Simulation summary

## AlN, cobalt substituting for aluminum (CoAl), defect charge +1, spin magnetic moment 5 μ_B
r²SCAN results
off-center displacement of Co: 0.00 Å